## Ge(100)-(2×1), with one OH and one H on each dimer, and every OH on the same side of the row, surface Ge atom (bonded to O and 3 Ge; 1.7 Å below the surface's top heavy atom; one of 4 alike)
r2SCAN+rVV10 results
bond distance R(Ge–O): 1.80 Å
minimum Ge–Ge bond length: 2.44 Å
max. Ge-Ge bond distance: 2.51 Å